Computed values

Calculations on Po-site Bi (next to 2 La and 4 Y) in LaY3Po4 (Pm-3m) (1 in 16) with r²SCAN yield a lattice constant a of 6.425 Å, a mean distance from the doped site to its 6 nearest neighbours of 3.135 Å and a change in volume per atom of 0.030 %.